Relaxed structures from a DFT study of Ge on Si's site near the interface of SiO2 on Si3N4

They can include metastable forms and reference structures, such as a clean host or a free molecule. Learned potentials proposed many of the starting structures, and made any amorphous part.

A periodic cell (GeH11N81O75Si96, charge -1, net moment 1 μB), relaxed in r2SCAN:
264
Lattice="11.3 0 0 0 11.3 0 0.0291 0.0511 25.4063" pbc="T T T"
O 8.481 8.908 0.097
O 6.341 10.19 0.149
Si 6.932 8.68 0.289
Si 3.211 9.758 0.267
O 10.55 10.625 0.334
O 9.045 5.882 0.352
O 1.834 6.601 0.447
N 10.749 7.887 0.483
Si 9.611 2.237 0.679
O 5.037 6.024 0.824
N 4.226 8.44 0.831
N 1.687 9.287 0.872
Si 1.115 1.985 1.001
O 11.048 2.925 0.964
Si 3.442 3.935 1.094
Si 6.112 4.848 1.051
N 3.769 11.182 1.057
N 8.291 3.1 1.264
Si 5.499 10.956 1.258
O 2.527 2.62 1.422
Si 10.028 6.626 1.399
N 6.238 1.098 1.569
N 5.04 3.572 1.627
N 9.24 0.865 1.852
N 6.655 8.032 1.877
Si 10.626 11.145 1.896
N 11.244 5.528 1.973
Si 1.545 6.174 1.979
Si 7.747 1.614 2.064
N 0.69 0.901 2.239
N 2.736 4.996 2.262
N 7.115 5.307 2.407
Si 5.05 8.486 2.385
Si 5.471 2.236 2.642
Si 1.31 9.215 2.555
Si 8.035 3.914 2.763
N 5.21 10.13 2.804
Si 3.742 11.065 2.842
Si 7.405 6.941 2.949
N 9.165 7.09 2.906
H 10.28 9.062 2.929
N 10.986 9.788 2.869
N 1.488 7.57 3.087
N 7.033 2.597 3.38
Si 11.011 4.606 3.406
H 3.626 6.971 3.474
N 2.39 10.208 3.496
N 4.26 1.333 3.566
N 0.93 3.435 3.701
N 9.508 3.852 3.689
N 4.421 7.547 3.704
Si 0.727 1.713 3.824
Si 2.441 4.262 3.775
H 9.714 1.757 4.003
N 10.486 1.314 4.472
Si 9.676 6.691 4.532
N 11.184 5.976 4.629
N 6.848 7.363 4.598
N 2.449 5.68 4.69
Si 1.354 6.917 4.713
N 1.961 1.152 4.923
N 3.462 3.539 4.96
Si 3.53 1.877 5.074
N 8.464 5.522 5.133
Si 1.905 10.72 5.081
H 7.396 2.464 5.179
Si 5.26 7.219 5.156
Si 9.057 3.977 5.412
N 0.343 10.397 5.666
Si 10.299 0.3 5.771
N 8.067 2.682 5.93
Si 3.318 4.988 5.929
Si 7.807 6.814 5.929
N 9.289 7.75 5.857
N 4.874 5.672 6.022
N 1.865 7.687 6.21
N 3.081 10.133 6.228
H 10.928 4.886 6.303
N 8.936 10.665 6.265
H 5.565 10.675 6.387
N 10.228 4.212 6.599
N 5.082 8.275 6.566
N 4.189 1.532 6.661
Si 3.366 8.515 6.791
Si 9.309 9.064 6.886
Si 4.294 11.126 6.942
N 10.748 0.834 7.312
N 2.284 5.154 7.351
Si 5.802 5.26 7.425
N 7.019 6.537 7.409
Si 0.375 10.623 7.367
Si 7.482 2.472 7.523
N 6.078 3.531 7.636
Si 1.839 6.779 7.73
N 7.713 9.147 7.748
Si 7.999 10.881 7.74
N 6.813 0.852 7.907
Si 6.344 8.122 7.854
N 10.774 9.276 7.95
N 1.647 0.189 8.145
Si 4.689 2.537 8.068
Si 10.274 3.767 8.208
N 0.608 3.135 8.273
N 3.177 7.672 8.323
Si 0.547 1.473 8.406
N 8.938 2.698 8.489
Si 1.975 4.05 8.615
N 4.234 10.831 8.678
N 4.912 5.524 8.848
N 3.284 3.077 8.874
N 0.596 6.941 8.939
Si 5.679 0.357 9.223
N 8.889 11.156 9.188
Si 0.252 8.594 9.297
Si 4.308 6.999 9.439
Si 2.616 10.949 9.427
N 5.629 8.13 9.469
Si 9.415 1.456 9.585
N 10.236 4.837 9.553
H 5.286 4.964 9.607
N 5.115 1.847 9.698
N 1.711 9.531 9.869
N 11.1 1.256 9.971
H 9.356 4.871 10.047
N 1.718 4.815 10.154
Si 0.253 5.722 10.187
N 6.476 10.636 10.297
Si 3.585 2.282 10.408
N 2.433 0.976 10.666
Si 8.063 11.168 10.676
Si 5.874 9.127 10.843
N 10.911 8.677 10.89
N 8.449 1.57 10.985
N 3.872 6.478 11.035
H 8.8 7.043 11.032
Si 2.932 5.005 11.345
Si 0.663 0.849 11.371
Si 1.184 9.199 11.464
N 3.68 3.461 11.708
N 11.165 6.234 11.827
Si 9.977 7.531 11.763
O 7.047 8.729 11.934
N 4.471 9.163 11.912
N 8.71 10.743 12.236
Si 3.77 7.623 12.317
N 0.961 10.665 12.277
N 2.039 7.992 12.395
Si 9.089 1.157 12.496
N 10.793 1.581 12.6
O 2.229 5.392 12.774
O 5.618 4.725 12.936
Si 1.15 6.594 12.927
Si 7.442 9.925 13.009
N 6.092 11.051 13.036
Si 4.534 3.524 13.255
N 9.615 8.147 13.322
Si 4.614 10.232 13.317
H 10.192 8.959 13.526
O 3.273 11.127 13.527
O 5.416 2.229 13.596
O 8.048 1.619 13.684
N 4.657 7.035 13.758
Si 1.712 10.736 13.802
Si 6.013 5.947 13.924
O 7.462 6.737 13.904
Si 6.513 1.129 13.965
Si 0.125 1.871 14.138
O 1.214 3.056 14.185
O 0.831 6.863 14.506
Si 8.419 7.93 14.531
O 0.92 0.545 14.633
O 3.61 3.73 14.619
O 1.539 9.404 14.666
N 7.569 9.43 14.66
N 4.845 9.527 14.898
O 10.268 2.172 15.201
O 6.195 5.142 15.333
Si 4.515 7.898 15.253
Si 2.256 3.271 15.425
O 6.387 0.515 15.478
Si 1.526 8.001 15.455
Si 6.275 10.175 15.647
O 3.044 7.599 15.834
O 9.129 7.752 15.968
O 2.436 1.857 16.253
O 5.627 7.373 16.342
O 1.527 4.343 16.452
Si 6.333 5.943 16.732
Si 10.241 1.975 16.802
O 10.512 5.774 16.826
O 0.799 8.238 16.865
O 8.741 1.538 17.137
Si 9.315 6.776 17.245
O 0.091 0.95 17.265
O 7.834 6.086 17.333
O 6.113 9.945 17.252
Si 1.699 0.882 17.388
Si 0.214 4.645 17.411
O 10.573 3.35 17.546
O 1.978 10.56 17.478
O 5.49 5.09 17.773
Si 1.234 9.228 18.098
Si 7.981 1.751 18.543
O 4.681 2.776 18.474
O 7.29 3.219 18.617
Si 5.816 10.751 18.642
O 6.826 0.678 18.682
O 9.687 7.488 18.661
O 4.367 0.151 18.827
O 2.254 1.564 18.752
Si 5.818 3.888 18.794
O 11.121 9.674 18.758
O 0.604 5.063 18.902
O 2.143 8.35 19.13
Si 3.805 1.628 19.216
Si 9.993 8.824 19.565
O 9.083 1.415 19.664
O 8.565 9.556 19.742
O 6.041 9.8 19.934
O 5.774 4.609 20.228
O 3.864 6.524 20.234
Si 0.74 4.976 20.514
Si 2.542 7.469 20.468
O 3.858 2.074 20.766
O 1.848 3.827 20.772
Si 7.388 9.813 20.848
O 1.322 6.454 20.886
Si 4.867 5.602 21.138
O 10.583 8.706 21.073
Si 8.979 0.952 21.221
O 10.654 4.545 21.295
O 7.657 11.307 21.463
Si 3.098 3.235 21.609
O 2.928 8.511 21.636
O 10.23 11.311 21.603
O 8.895 2.404 21.946
O 4.016 4.52 22.015
O 5.841 6.521 22.015
O 7.312 8.688 22.004
Si 10.853 9.915 22.168
Si 10.021 3.496 22.422
O 1.123 10.213 22.381
O 11.216 2.493 22.825
O 2.584 2.517 22.931
Si 6.863 7.4 22.91
Si 2.178 9.086 22.969
O 8.154 6.473 23.266
O 10.081 9.477 23.521
Si 1.214 2.771 23.742
O 9.309 4.253 23.676
N 1.281 7.908 23.714
Ge 2.396 5.635 24.035
O 3.823 6.824 23.954
O 3.21 9.839 24.035
O 1.01 4.308 24.22
Si 8.363 5.342 24.423
N 6.238 7.82 24.445
H 9.519 1.776 24.723
O 1.26 1.587 24.87
O 3.426 4.434 24.985
O 6.928 4.796 25.002
Si 4.771 7.254 25.148
Si 10.01 9.292 25.118
Si 1.078 8.03 25.324

A periodic cell (GeH11N81O75Si96, charge -2), relaxed in r2SCAN:
264
Lattice="11.3 0 0 0 11.3 0 0.0291 0.0511 25.4063" pbc="T T T"
N 1.79 6.605 0.246
Si 6.878 8.688 0.237
O 6.309 10.215 0.161
Si 3.209 9.801 0.326
O 8.964 5.985 0.351
N 10.685 7.935 0.403
O 10.496 10.626 0.355
Si 9.607 2.145 0.677
N 4.194 8.467 0.805
O 11.101 2.753 0.867
Si 5.759 4.675 0.873
O 5.028 6.145 0.915
N 1.652 9.369 0.876
Si 3.412 3.716 1.007
Si 1.161 1.812 1.072
N 3.77 11.184 1.141
N 8.314 3.047 1.245
Si 5.501 10.952 1.318
Si 10.002 6.649 1.38
O 2.569 2.397 1.596
N 6.212 1.095 1.651
Si 1.53 6.102 1.798
N 6.685 8.052 1.83
N 9.205 0.807 1.881
N 11.191 5.506 1.904
Si 10.572 11.084 1.946
N 4.904 3.565 2.036
Si 7.737 1.606 2.093
N 2.662 4.886 2.113
N 0.636 0.809 2.319
N 7.046 5.267 2.321
Si 5.056 8.437 2.34
Si 1.3 9.186 2.566
Si 7.984 3.928 2.697
Si 5.471 2.206 2.802
N 5.218 10.063 2.829
Si 7.369 6.859 2.859
N 9.143 7.081 2.885
H 10.266 8.971 2.943
N 10.956 9.714 2.886
Si 3.767 11.005 2.927
N 1.48 7.522 2.984
N 7.089 2.567 3.421
Si 10.989 4.602 3.354
H 3.687 6.838 3.374
N 2.378 10.159 3.535
N 9.483 3.863 3.646
N 4.402 7.497 3.647
N 4.309 1.204 3.72
N 0.9 3.421 3.669
Si 2.454 4.212 3.658
Si 0.685 1.714 3.848
H 9.664 1.747 4.001
N 10.438 1.342 4.501
Si 9.665 6.684 4.503
N 6.829 7.322 4.548
N 2.461 5.641 4.585
N 11.181 5.975 4.584
Si 1.368 6.88 4.604
N 1.914 1.14 4.946
N 3.412 3.496 4.934
Si 3.49 1.846 5.106
H 7.406 2.462 5.146
N 8.48 5.518 5.143
Si 5.245 7.18 5.098
Si 1.868 10.711 5.088
Si 9.055 3.962 5.364
N 0.302 10.401 5.676
Si 10.265 0.313 5.781
N 9.263 7.761 5.828
N 8.053 2.689 5.926
Si 3.284 4.956 5.856
Si 7.783 6.809 5.886
N 4.838 5.65 5.992
N 1.875 7.654 6.13
H 10.967 4.815 6.241
N 3.046 10.134 6.248
N 8.908 10.675 6.27
H 5.53 10.671 6.415
N 10.251 4.163 6.548
N 5.063 8.258 6.514
N 4.143 1.531 6.706
Si 3.351 8.498 6.733
Si 9.283 9.063 6.863
Si 4.257 11.125 6.961
N 10.721 0.839 7.329
N 2.255 5.142 7.301
Si 5.768 5.262 7.391
N 6.99 6.537 7.375
Si 0.347 10.629 7.371
Si 7.464 2.483 7.505
N 6.054 3.535 7.637
Si 1.821 6.773 7.664
N 7.688 9.148 7.742
Si 7.973 10.881 7.736
Si 6.317 8.12 7.808
N 6.795 0.86 7.912
N 10.751 9.278 7.949
Si 4.669 2.545 8.073
N 1.623 0.191 8.155
Si 10.264 3.77 8.168
N 0.598 3.136 8.279
N 3.15 7.673 8.279
Si 0.531 1.479 8.407
N 8.92 2.715 8.482
Si 1.964 4.06 8.588
N 4.216 10.834 8.7
N 4.885 5.536 8.823
N 3.272 3.096 8.885
N 0.592 6.946 8.908
Si 5.662 0.369 9.223
N 8.873 11.162 9.182
Si 0.247 8.591 9.276
Si 4.278 7.013 9.401
N 5.602 8.143 9.441
Si 2.601 10.953 9.427
N 10.226 4.85 9.517
Si 9.4 1.467 9.564
H 5.278 4.989 9.581
N 5.097 1.854 9.71
N 1.705 9.53 9.868
N 11.081 1.265 9.975
H 9.335 4.902 9.989
N 1.707 4.83 10.134
Si 0.242 5.732 10.154
N 6.464 10.648 10.297
Si 3.566 2.292 10.405
N 2.414 0.985 10.675
Si 8.051 11.18 10.665
Si 5.862 9.132 10.816
N 10.902 8.676 10.874
N 8.438 1.581 10.974
N 3.855 6.496 11.014
H 8.786 7.045 11.028
Si 2.918 5.021 11.322
Si 0.652 0.859 11.365
Si 1.167 9.206 11.454
N 3.664 3.477 11.707
Si 9.972 7.533 11.746
N 11.159 6.238 11.81
O 7.032 8.739 11.923
N 4.465 9.176 11.906
N 8.701 10.756 12.23
Si 3.759 7.637 12.297
N 0.938 10.668 12.276
N 2.029 8.008 12.398
Si 9.079 1.172 12.482
N 10.782 1.592 12.604
O 2.223 5.406 12.761
O 5.613 4.737 12.936
Si 1.141 6.604 12.915
Si 7.431 9.937 12.993
N 6.085 11.067 13.032
Si 4.519 3.541 13.245
N 9.62 8.158 13.307
Si 4.611 10.245 13.307
H 10.181 8.986 13.488
O 3.262 11.125 13.522
O 5.398 2.245 13.6
O 8.037 1.645 13.668
N 4.666 7.058 13.741
Si 1.7 10.739 13.793
Si 6.016 5.966 13.91
O 7.47 6.75 13.893
Si 6.505 1.149 13.953
Si 0.111 1.876 14.142
O 1.173 3.086 14.219
O 0.832 6.869 14.505
Si 8.427 7.945 14.517
O 0.933 0.565 14.629
O 3.594 3.751 14.612
O 1.519 9.418 14.677
N 7.573 9.443 14.651
N 4.852 9.556 14.902
O 10.245 2.132 15.211
Si 4.526 7.925 15.232
O 6.201 5.173 15.327
Si 2.248 3.297 15.431
O 6.398 0.539 15.471
Si 1.534 8.007 15.45
Si 6.29 10.199 15.647
O 3.058 7.613 15.813
O 9.145 7.757 15.954
O 2.444 1.881 16.254
O 5.65 7.422 16.321
O 1.543 4.37 16.475
Si 6.338 5.987 16.717
Si 10.252 1.979 16.814
O 10.538 5.81 16.885
O 0.843 8.236 16.885
O 8.771 1.531 17.206
O 0.112 0.97 17.285
O 7.836 6.118 17.333
Si 9.321 6.807 17.253
O 6.172 9.997 17.267
Si 1.721 0.902 17.389
Si 0.233 4.659 17.442
O 10.574 3.374 17.518
O 2.002 10.58 17.472
O 5.455 5.165 17.748
Si 1.259 9.253 18.101
O 4.67 2.83 18.43
O 7.268 3.302 18.528
Si 7.982 1.849 18.574
O 6.856 0.751 18.74
O 9.674 7.54 18.664
O 11.134 9.706 18.729
Si 5.867 10.808 18.656
O 4.404 0.191 18.788
O 2.275 1.579 18.755
Si 5.795 3.954 18.754
O 0.635 5.008 18.946
Si 3.834 1.664 19.192
O 2.162 8.417 19.178
Si 10.017 8.868 19.565
O 9.037 1.663 19.768
O 8.608 9.62 19.782
O 6.094 9.899 19.978
O 5.781 4.661 20.189
O 3.849 6.548 20.251
Si 2.542 7.495 20.496
Si 0.8 4.97 20.563
O 3.926 2.093 20.739
O 1.911 3.827 20.83
O 1.315 6.488 20.872
Si 7.441 9.893 20.903
Si 4.881 5.631 21.141
O 10.663 8.748 21.055
Si 9.085 1.043 21.269
O 10.352 0.067 21.448
O 10.732 4.56 21.367
O 7.773 0.082 21.522
Si 3.184 3.231 21.639
O 2.9 8.495 21.721
O 5.851 6.605 21.942
O 4.094 4.514 22.015
O 7.331 8.758 22.037
Si 10.918 10 22.106
O 9.259 2.367 22.169
O 1.194 10.338 22.286
Si 10.209 3.614 22.627
O 2.752 2.411 22.935
Si 6.833 7.449 22.918
Si 2.229 9.285 22.967
O 0.246 3.02 23.281
O 8.105 6.505 23.27
O 10.165 9.612 23.469
O 9.345 4.37 23.749
O 1.226 8.305 23.777
O 3.766 6.707 23.929
Si 1.623 2.688 24.041
Ge 2.166 5.757 23.995
O 3.233 9.924 24.066
N 6.124 7.851 24.403
Si 8.285 5.388 24.463
H 9.472 1.69 24.72
O 1.448 1.349 24.948
O 2.097 3.891 25.041
O 6.894 4.78 24.98
Si 4.678 7.225 25.143
Si 9.951 9.34 25.06
O 4.507 4.109 25.218
O 8.423 8.983 25.234
Si 1.052 8.096 25.387

A periodic cell (GeH11N81O75Si96), relaxed in HSE06:
264
Lattice="11.3 0 0 0 11.3 0 0.0291 0.0511 25.4063" pbc="T T T"
O 6.308 10.162 0.142
Si 6.877 8.644 0.247
Si 3.223 9.749 0.308
O 10.507 10.604 0.331
O 9.028 5.902 0.355
N 1.805 6.535 0.372
N 10.719 7.891 0.443
Si 9.637 2.253 0.696
O 4.983 5.921 0.761
N 4.207 8.391 0.809
O 11.093 2.942 0.931
N 1.683 9.3 0.886
Si 1.153 2.004 1.054
Si 6.124 4.809 1.076
N 3.787 11.16 1.093
N 8.311 3.105 1.298
Si 3.486 3.816 1.293
Si 5.517 10.925 1.289
Si 10.018 6.626 1.409
N 6.276 1.051 1.629
O 2.556 2.534 1.657
N 5.093 3.524 1.729
N 9.267 0.879 1.838
N 6.629 7.973 1.827
Si 10.623 11.135 1.894
N 11.214 5.52 2.004
Si 1.533 6.148 1.974
Si 7.782 1.611 2.086
N 0.679 0.885 2.227
N 2.717 4.956 2.302
N 7.112 5.295 2.42
Si 5.039 8.433 2.374
Si 1.311 9.209 2.581
Si 5.524 2.171 2.727
Si 8.04 3.909 2.802
N 5.213 10.07 2.804
Si 7.398 6.932 2.949
N 9.154 7.113 2.895
H 10.279 9.057 2.949
N 10.986 9.778 2.86
Si 3.763 11.032 2.887
N 1.482 7.557 3.082
N 7.08 2.564 3.416
Si 10.988 4.624 3.455
H 3.614 6.918 3.469
N 2.392 10.195 3.517
N 4.312 1.277 3.633
N 0.883 3.429 3.732
N 9.496 3.857 3.737
N 4.409 7.499 3.683
Si 0.712 1.7 3.83
Si 2.392 4.239 3.823
H 9.733 1.884 4.104
N 10.469 1.291 4.453
Si 9.657 6.719 4.53
N 11.165 6.001 4.642
N 6.825 7.384 4.574
N 2.422 5.668 4.705
Si 1.348 6.92 4.72
N 1.963 1.147 4.904
N 3.436 3.528 4.979
Si 3.527 1.866 5.103
N 8.437 5.558 5.106
Si 1.896 10.723 5.102
H 7.42 2.467 5.2
Si 5.244 7.209 5.153
Si 9.032 4.026 5.455
N 0.328 10.416 5.672
Si 10.285 0.311 5.779
N 9.264 7.78 5.841
Si 3.308 4.989 5.943
Si 7.785 6.852 5.915
N 8.066 2.715 5.959
N 4.867 5.667 6.01
N 1.866 7.691 6.207
N 3.07 10.141 6.242
N 8.922 10.682 6.27
H 10.846 5.009 6.369
H 5.551 10.669 6.421
N 5.065 8.275 6.548
N 4.178 1.534 6.68
N 10.172 4.311 6.655
Si 3.357 8.521 6.794
Si 9.294 9.084 6.888
Si 4.279 11.132 6.969
N 10.73 0.849 7.319
N 2.284 5.164 7.357
Si 5.792 5.271 7.422
N 7.001 6.554 7.388
Si 0.353 10.638 7.379
Si 7.471 2.49 7.548
N 6.065 3.543 7.644
Si 1.838 6.787 7.735
N 7.693 9.161 7.73
Si 7.98 10.895 7.742
Si 6.327 8.134 7.843
N 6.797 0.87 7.912
N 10.759 9.281 7.945
N 1.631 0.207 8.139
Si 4.68 2.546 8.082
Si 10.256 3.794 8.243
N 0.59 3.156 8.267
N 3.171 7.687 8.321
Si 0.534 1.493 8.409
N 8.93 2.714 8.503
Si 1.962 4.062 8.621
N 4.215 10.845 8.695
N 4.907 5.541 8.842
N 3.27 3.086 8.876
N 0.59 6.947 8.932
Si 5.664 0.37 9.23
N 8.878 11.16 9.181
Si 0.243 8.6 9.292
Si 4.304 7.013 9.435
Si 2.594 10.968 9.428
N 5.622 8.145 9.456
Si 9.411 1.455 9.575
N 10.226 4.858 9.587
H 5.282 4.982 9.598
N 5.096 1.858 9.703
N 1.694 9.545 9.857
N 11.091 1.265 9.966
H 9.385 4.822 10.141
N 1.717 4.833 10.153
Si 0.254 5.739 10.196
N 6.469 10.647 10.29
Si 3.565 2.294 10.409
N 2.409 0.992 10.662
Si 8.054 11.178 10.671
Si 5.876 9.136 10.835
N 10.91 8.675 10.884
N 8.445 1.574 10.972
N 3.872 6.489 11.027
H 8.805 7.034 11.031
Si 2.934 5.019 11.342
Si 0.653 0.855 11.366
Si 1.178 9.207 11.455
N 3.669 3.472 11.706
N 11.176 6.249 11.833
Si 9.978 7.532 11.761
O 7.059 8.741 11.911
N 4.482 9.164 11.905
N 8.711 10.756 12.224
Si 3.772 7.632 12.31
N 0.953 10.671 12.265
N 2.046 8.012 12.391
Si 9.087 1.168 12.483
N 10.791 1.589 12.59
O 2.24 5.416 12.77
O 5.601 4.731 12.943
Si 1.161 6.614 12.925
Si 7.448 9.932 12.992
N 6.097 11.055 13.023
Si 4.522 3.526 13.253
N 9.611 8.157 13.313
Si 4.623 10.234 13.304
H 10.181 8.97 13.517
O 3.274 11.112 13.503
O 5.406 2.232 13.584
O 8.041 1.64 13.658
N 4.66 7.049 13.749
Si 1.713 10.741 13.784
Si 6.513 1.141 13.943
Si 6.008 5.955 13.918
O 7.456 6.743 13.894
Si 0.117 1.877 14.132
O 1.167 3.092 14.214
O 0.845 6.884 14.504
Si 8.414 7.934 14.515
O 0.947 0.571 14.608
O 3.59 3.719 14.611
N 7.576 9.436 14.64
O 1.519 9.426 14.669
N 4.857 9.543 14.887
O 10.247 2.126 15.195
Si 4.524 7.918 15.238
O 6.19 5.16 15.33
Si 2.238 3.289 15.428
Si 1.537 8.022 15.449
O 6.403 0.527 15.456
Si 6.293 10.19 15.618
O 3.055 7.632 15.823
O 9.118 7.755 15.955
O 2.411 1.875 16.258
O 5.635 7.399 16.327
O 1.541 4.373 16.466
Si 6.332 5.971 16.717
Si 10.242 1.977 16.795
O 10.508 5.793 16.836
O 0.827 8.239 16.874
O 8.749 1.556 17.168
Si 9.303 6.788 17.234
O 6.158 9.965 17.229
O 0.083 0.952 17.276
O 7.827 6.1 17.331
Si 1.689 0.89 17.382
Si 0.216 4.664 17.401
O 10.591 3.36 17.511
O 1.969 10.568 17.494
O 5.48 5.138 17.766
Si 1.221 9.241 18.099
O 4.679 2.791 18.369
Si 7.97 1.788 18.552
O 7.269 3.248 18.607
Si 5.838 10.766 18.608
O 6.838 0.696 18.703
O 2.266 1.561 18.742
Si 5.793 3.907 18.746
O 9.661 7.508 18.656
O 11.098 9.686 18.736
O 4.386 0.161 18.757
O 0.581 5.078 18.905
Si 3.833 1.639 19.132
O 2.09 8.376 19.191
Si 9.978 8.839 19.545
O 9.043 1.49 19.712
O 8.561 9.57 19.768
O 6.035 9.823 19.916
O 5.702 4.594 20.197
O 3.828 6.554 20.248
Si 0.733 4.949 20.505
Si 2.492 7.46 20.487
O 3.936 2.11 20.673
O 1.846 3.797 20.719
Si 7.365 9.825 20.845
O 1.306 6.42 20.934
Si 4.825 5.594 21.113
O 10.599 8.745 21.055
Si 8.946 0.979 21.242
O 10.657 4.506 21.295
Si 3.124 3.22 21.518
O 7.648 11.307 21.488
O 10.217 0.055 21.609
O 2.849 8.464 21.717
O 8.918 2.397 22.029
O 3.966 4.528 22.001
O 5.809 6.501 21.992
O 7.269 8.686 21.992
Si 10.826 9.959 22.139
O 1.102 10.272 22.372
Si 10.028 3.512 22.458
O 2.63 2.402 22.796
Si 6.824 7.387 22.876
O 11.24 2.579 22.968
Si 2.176 9.219 22.967
O 8.105 6.473 23.277
O 10.123 9.468 23.504
Si 1.359 2.839 23.661
O 9.335 4.305 23.693
O 1.326 4.511 23.723
O 1.267 8.161 23.802
O 3.734 6.641 23.942
O 3.208 9.845 24.062
Si 8.346 5.352 24.436
N 6.142 7.798 24.394
Ge 2.52 5.503 24.518
H 9.529 1.815 24.735
O 1.469 1.804 24.902
O 6.933 4.768 25.023
O 3.407 4.133 25.126
Si 4.725 7.195 25.128
Si 9.96 9.288 25.096
Si 1.071 8.031 25.397
O 8.449 8.91 25.378
